First-principles data

hexagonal Pb3La5 in P63/mcm, Cd(Pb) center, 16.7% Cd-doped by RPBE -> near-Fermi-level density of states (DOS, window half-width ≈ 0.4 eV) 1.230 states/eV per atom
cubic In2Pt in Fm-3m by revTPSS -> near-Fermi-level density of states (DOS, window half-width ≈ 0.4 eV) 0.372 states/eV per atom
Pt, Pt(i)^0 center, 27-site supercell by GGA-PBEsol -> near-Fermi-level density of states (DOS, window half-width ≈ 0.4 eV) 1.365 states/eV per atom
RuPd2NiGe2 in P-4m2 by r²SCAN -> near-Fermi-level density of states (DOS, window half-width ≈ 0.4 eV) 0.678 states/eV per atom
hexagonal Si5C in P-6m2, Ga(Si) center (site 3 of 5), 1/30 substitution by GGA-PBEsol -> near-Fermi-level density of states (DOS, window half-width ≈ 0.4 eV) 0.164 states/eV per atom
tetragonal Al4CuPt in P4/mmm by GGA-PBEsol -> near-Fermi-level density of states (DOS, window half-width ≈ 0.4 eV) 0.347 states/eV per atom
RuCoNi2Si8 in P4/mmm, neutral Ni vacancy, 24-atom cell by GGA-PBE -> near-Fermi-level density of states (DOS, window half-width ≈ 0.4 eV) 0.311 states/eV per atom
hexagonal V2Ti3Si3 in P63/mcm by r²SCAN (remark: doubtful: the average over energy may be far from the value at the Fermi level itself, and can even change the other way) -> near-Fermi-level density of states (DOS, window half-width ≈ 0.4 eV) 0.621 states/eV per atom
monoclinic La4Sr3 in Cm by GGA-PBEsol -> near-Fermi-level density of states (DOS, window half-width ≈ 0.4 eV) 1.554 states/eV per atom
MgAg2 in Immm, Li substituting for Mg, 1 in 9 by r²SCAN -> near-Fermi-level density of states (DOS, window half-width ≈ 0.4 eV) 0.250 states/eV per atom
Si3CGe2 in I-4m2, B substituting for C, 1 in 5 by GFN1-xTB (tight binding) -> near-Fermi-level density of states (DOS, window half-width ≈ 0.4 eV) 0.179 states/eV per atom
rhombohedral NiSi2 in R-3m, -2% biaxial strain in the (111) plane by GGA-PBEsol -> near-Fermi-level density of states (DOS, window half-width ≈ 0.4 eV) 0.299 states/eV per atom
trigonal Ni5Pt2IrSi4 in P3m1, Ag(Ni) center (next to 4 Ni, 3 Pt and 3 Si), 20% Ag-doped by AM05 -> near-Fermi-level density of states (DOS, window half-width ≈ 0.4 eV) 0.396 states/eV per atom
TaTi3Si4 in Pmmm by GGA-PBEsol -> near-Fermi-level density of states (DOS, window half-width ≈ 0.4 eV) 0.606 states/eV per atom
hexagonal ZrWSb2Cl2 in P-6m2, Se(Cl) center, 12.5% Se-doped by GGA-PBE (remark: doubtful: the cells may differ in a second way, such as a distortion that only some of them made, so their differences needn't come from the stated change) -> near-Fermi-level density of states (DOS, window half-width ≈ 0.4 eV) 0.470 states/eV per atom
hexagonal WTaS4 in P-6m2, v(W)^0 center, 24-site supercell by rVV10 -> near-Fermi-level density of states (DOS, window half-width ≈ 0.4 eV) 0.641 states/eV per atom
monoclinic HfTi2CN2 in Cm, v(N)^0 center (next to 3 Hf and 3 Ti), 24-atom supercell at -1.5% (11-20) epitaxial strain by GGA-PBEsol -> near-Fermi-level density of states (DOS, window half-width ≈ 0.4 eV) 0.332 states/eV per atom
orthorhombic Mo2WTaSe8 in Pmm2, I(Se) center (next to 1 Mo and 2 W), 1/16 substitution by PBE+D3(BJ) -> near-Fermi-level density of states (DOS, window half-width ≈ 0.4 eV) 0.248 states/eV per atom
orthorhombic Al6NbTi in Cmmm, Mo(Nb) center, 1/4 substitution by GGA-PBE -> near-Fermi-level density of states (DOS, window half-width ≈ 0.4 eV) 0.314 states/eV per atom
tetragonal ordered Sn0.625Si0.25Ge0.125 in I-42m by PBE+D3 -> near-Fermi-level density of states (DOS, window half-width ≈ 0.4 eV) 0.044 states/eV per atom
Ge5C7 in Cm by GGA-PBEsol -> near-Fermi-level density of states (DOS, window half-width ≈ 0.4 eV) 0.191 states/eV per atom
NbMoS2Se2 in P3m1, neutral Se vacancy (next to 3 Nb), 24-atom cell by PBE+D3(BJ) (remark: doubtful) -> near-Fermi-level density of states (DOS, window half-width ≈ 0.4 eV) 0.258 states/eV per atom
orthorhombic ordered TiSi0.75Ge0.25 in Fmmm by optB88-vdW -> near-Fermi-level density of states (DOS, window half-width ≈ 0.4 eV) 0.621 states/eV per atom
PdPtTe2 in Pm by GGA-PBEsol -> near-Fermi-level density of states (DOS, window half-width ≈ 0.4 eV) 0.289 states/eV per atom
cubic Hg2Cs in Fd-3m by revTPSS (remark: doubtful) -> near-Fermi-level density of states (DOS, window half-width ≈ 0.4 eV) 0.731 states/eV per atom
bcc Fe by GGA-PBEsol -> near-Fermi-level density of states (DOS, window half-width ≈ 0.4 eV) 0.937 states/eV per atom, spin polarization ratio near the Fermi energy 34.61 %, largest local magnetic moment (spin contribution) 2.090 μ_B [observed: ordered moment 2.175 μB (α, for Fe, 300 K, spin moment)]
trigonal GeSi3C3Sn in P3m1, Si(Sn)^0 center, 32-site supercell by LAK -> near-Fermi-level density of states (DOS, window half-width ≈ 0.4 eV) 0.114 states/eV per atom
trigonal NiCr3Sb4 in P-3m1, As(Sb) center (next to 6 Cr), 25% As-doped by LDA -> near-Fermi-level density of states (DOS, window half-width ≈ 0.4 eV) 0.778 states/eV per atom, spin polarization ratio near the Fermi energy 6.41 %, net spin magnetization integrated over the cell 7.269 μ_B, largest local magnetic moment (spin contribution) 2.307 μ_B
Hf2ZrTiN4 in R3m by GGA-PBEsol -> near-Fermi-level density of states (DOS, window half-width ≈ 0.4 eV) 0.324 states/eV per atom
RhCo2NiAl4 in P4/mmm by LDA (VWN) -> near-Fermi-level density of states (DOS, window half-width ≈ 0.4 eV) 0.484 states/eV per atom, spin polarization ratio near the Fermi energy 5.46 %, largest local magnetic moment (spin contribution) 0.206 μ_B
orthorhombic CoMoSi in Pnma by GGA-PBE -> near-Fermi-level density of states (DOS, window half-width ≈ 0.4 eV) 0.834 states/eV per atom, Hill-averaged shear modulus G_H 114.4 GPa, modulus of elasticity (Hill average) 296.6 GPa
TaTi3Se8 in P-3m1, neutral Se vacancy (site 2 of 4), 36-atom cell by GFN1-xTB (tight binding) (remark: doubtful: it relaxed to a cell whose proportions differ from the given one's by over 8%) -> near-Fermi-level density of states (DOS, window half-width ≈ 0.4 eV) 1.025 states/eV per atom